At the GGA-PBE level, trigonal Bi$_2$Pt in P31m, #157 ((0001) in-plane biaxial strain of -1%) shows a density of states within about 0.2 eV of the Fermi energy of 0.377 states/eV per atom and a half-trace of the in-plane stress tensor (compression negative) of -1.029 GPa.